Computed values

compound  system  theory  remark  result
bare rutile SnO2(110)  etch step *Sn + *OH + HCl(g) → *Sn-Cl + H2O(g) (HCl turning OH into H2O; once the site has reacted with 1 HCl), 1.29 nm² cell  r2SCAN+rVV10  not checked against measurements; a better way to the gas may need less; no saddle was found; sensitive to the slab's thickness  effective activation energy E_a,eff (largest rise from any state to any subsequent state, desorption included) 2.27 eV
adsorbate-free Si(001)-(2x1)  band of the Si-O stretch of OH bonded to Si (mixed with the motion of the slab's own bonds; bend of OH bonded to Si; one mode per cell) at the reacting site after the step H2O(g) → OH* + H* (at the two atoms of one dimer (bare Si and bare Ge)), in-plane cell area of 2.4 nm²  PBEsol  not checked against measurements; the product may have lower forms  IR band intensity per simulation cell (electric field along the surface normal) 0.8 km/mol